DFT results

Compound; Space group; System; Theory; Remark; Result; experimental value
AuCuRb2Te2; C2/m, #12; -; PET-OMAD-S (machine-learned potential); -; energy of formation -0.5 eV per atom; -
RhY; Pm-3m, #221; on the lattice of RhIn; DFT-PBEsol; -; "mean distance to the nearest neighbour 2.763 Å; mean distance from the Y site to its 8 nearest neighbours 2.763 Å"; -
rock-salt indium(II) telluride; -; -1% uniaxial strain along [111]; DFT-HSE06; without LO-TO splitting; top optical phonon 81 cm⁻¹; -
HInSiSr; P3m1, #156; -; DFT-r2SCAN; -; energy of formation -0.4 eV per atom; -
BIn3N4; P-43m, #215; -; DFT-r2SCAN; -; volume 12 Å³ per atom; -
barium carbonate; C2/m, #12; -; HSE06+BSE; -; "binding energy of the lowest direct exciton 1.950 eV; refractive index at 589 nm with excitons 1.752"; BaCO3 (Pnma): refractive index 1.6 (pigment)
Cd2H2O3; P-3m1, #164; -; vdW-DF-cx; without LO-TO splitting; top optical phonon 3546 cm⁻¹; -
nickel metasilicate; R-3, #148; -; MACE-MPA-0 (machine-learned potential); without LO-TO splitting; top optical phonon 763 cm⁻¹; -
Li3PSSe3; Cm, #8; -; DFT-HSE06; -; calculated smallest direct gap 3.112 eV; -
I6MgV2; C2/m, #12; -; optPBE-vdW; -; mean electron mass 1.36 electron masses; -
CoNiZr2; P2_1/m, #11; +1% biaxial strain in the (001) plane; SCAN+rVV10; -; density of states within about 0.2 eV of the Fermi level 0.808 states/eV per atom; -
ordered CdS0.4Se0.6; R3m, #160; -; Stillinger-Weber (force field); -; volume 27 Å³ per atom; -
OSe3Sr4; Pmmm, #47; -; DFT-PBEsol; -; "lowest optical phonon at the zone centre (negative if imaginary) -133.2 cm⁻¹; mean electronic relative permittivity 5.256; long-wavelength refractive index (mean over directions) 2.293"; -
Ba4Se8SiSn; Pm, #6; -; DFT-PBEsol; doubtful; hole mass (harmonic mean over directions) 0.355 m_e; -
Al3AsBP3; Pmm2, #25; -; optB86b-vdW; -; energy of formation -0.4 eV per atom; -
AsNa3Sb2Sr3; P-62m, #189; at 4.5 GPa; WC; -; volume 27 Å³ per atom; -